Calculations on CaCrNbO6Pb (F-43m) (on the lattice of SrPbCrNbO6) with GGA-PBEsol yield a magnetization M of 0.30 μB/atom.
Calculations on Ni2Pt (P-3m1) with GGA-PBE yield a magnetization M of 0.57 μB/atom.
Calculations on KNi2F6 (C2/c) with PBE+U yield a magnetization M of 0.00 μB/atom.
Calculations on HfO6RuSr2 (I4/m) (+2.25% shear strain between [110] and [001]) with GGA-PBE yield a magnetization M of 0.20 μB/atom.